Computed values

We ran SevenNet-0 (machine-learned potential) on NpBr4 (space group No. 141) and found that its bulk modulus is 19 GPa. We ran MACE-MPA-0 (machine-learned potential) on LuBiSi2O7 (space group No. 5) and found that its bulk modulus is 125 GPa. When YCoGe2 (space group Cmcm) is calculated with DFT (r2SCAN), the bulk modulus is 114 GPa. When Ca3Ag2AsP3 (space group No. 8) is calculated with PET-OMAD-S (machine-learned potential), the bulk modulus is 59 GPa. When KHgBr3 (space group No. 221) is calculated with vdW-DF3-opt2, the bulk modulus is 28 GPa. When La2AgAuIn4 (space group No. 38) is calculated with DFT-PBEsol, the bulk modulus is 74 GPa. We ran DFT-PBEsol on Hf2ZrVN4 (space group No. 47) (on the lattice of Hf2ZrTiN4) and found that its bulk modulus is 254 GPa. When Ag2CuAl5 (space group No. 65) is calculated with PET-MAD-S 1.6 (machine-learned potential), the bulk modulus is 96 GPa.